1. a-InGaZnO$_{4}$ cooled at a rate of 270 × 10¹² K/s, O atom (neighbours Zn at 2.03 Å (which has 5 O), In at 2.09 Å (4 O), Zn at 2.20 Å (5 O), In at 2.21 Å (6 O); 3.37 Å from the defect) at an O vacancy holding one H (charge 0; as H on metal; the missing O was bonded to 1 In, 1 Ga and 2 Zn; nearest metals Ga at 1.8 Å, Zn at 1.9 Å, Zn at 2.2 Å, In at 2.4 Å and Zn at 3.4 Å): DFT-r2SCAN (remark: a learned potential made the glass; it may ionize in a larger cell; this form is never the stable one in HSE06) spin-up minus spin-down s-electron count in the atomic PAW sphere 0.004 electrons, p component of the local spin magnetization in the PAW sphere 0.046 electrons
2. VSi$_{2}$ (P6$_{2}$22), isolated [2$\bar{1}$$\bar{1}$0] nanowire with a diameter of 0.97 nm, made, wire stoichiometry V$_{9}$Si$_{18}$, 27 atoms in the 1D unit cell: DFT-r2SCAN fraction of bulk bonds broken in the ideal cut (bond cutoff 2.99 Å) 24 %, ratio of undercoordinated to total atoms N$_{uc}$/N$_{tot}$ for the ideal bulk truncation 74 %